Simulation summary

Within r2SCAN+SOC, a Hf-on-Ca substitution (Hf_Ca) (14-fold site) in Ca3Pd2 (space group R-3) (1 in 18) (remark: doubtful: it includes the strain energy of another functional's geometry) is found to have a substitutional energy of 0.3 eV.